DFT results

HSE06 predicts that CsOsOBr₄ in C2/m, monoclinic has a theoretical electronic band gap of 0.32 eV.